First-principles data

Task: estimate the optB88-vdW//rev-vdW-DF2 result for the dissociation HCHO* → CH2* + O* on the Mo(110) surface precovered with 1.1 toluene molecules per nm² (slab cell with a surface area of 1.75 nm²) (remark: the same calculation in rev-vdW-DF2 missed its lab check on clean surfaces' barriers; any barrier to entering the layer is left out).
Answer: transition-state energy referenced to the vapor-phase reactant -1.97 eV

Q: What does rev-vdW-DF2 give for Ru(acac)3* → Ru(acac)2* + acac* on B-precovered Ru(10-15) (10.6 B/nm²) (1.69 nm² cell, acac: acetylacetonate) (remark: this method missed its lab check on clean surfaces' barriers; the surface itself rearranges; the search may have missed a lower arrangement of the layer; DFT didn't follow the whole path)?
A: The transition-state energy referenced to the vapor-phase reactant is -2.48 eV.